amorphous InGaZnO4, O atom (bonded to 1 In and 3 Ga; to 1 In and 2 Ga without the defect; 3.63 Å from the defect) at an O vacancy (charge +2; the missing O was bonded to 1 In, 1 Ga and 2 Zn; nearest metals Zn at 2.2 Å, Zn at 2.4 Å, In at 2.4 Å, Ga at 3.0 Å and In at 3.6 Å)
functional: HSE06 on r2SCAN geometries
remark: such values missed their lab check; a learned potential made the glass; includes a lasting rearrangement of the glass
C_Q (e²qQ/h) of ¹⁷O: 3.10 MHz